[DFT (r2SCAN)] MnRu2Ta (Fm-3m): n(Ta 5d) per atom summed over filled states = 3.8, mean energy of the filled tantalum 5d states measured from the Fermi level = -3.12 eV, n(Mn 3d) per atom summed over filled states = 5.5, mean energy of the filled manganese 3d states measured from the Fermi level = -2.84 eV, n(Ru 4d) per atom summed over filled states = 7.4, mean energy of the filled ruthenium 4d states measured from the Fermi level = -2.70 eV